{"compound": "ordered In₀.₂₅Al₀.₇₅P", "space_group": "P-43m", "system": "aluminum-site manganese (Mn_Al), an ordered alloy", "method": "r2SCAN", "nearest-neighbor Mn-P distance (charge state +1) [Å]": 2.34, "off-center displacement of Mn (charge state +1) [Å]": 0.01, "nearest-neighbor Mn-P distance (charge state 0) [Å]": 2.39, "off-center displacement of Mn (charge state 0) [Å]": 0.00, "nearest-neighbor Mn-P distance (charge state -1) [Å]": 2.44, "off-center displacement of Mn (charge state -1) [Å]": 0.00}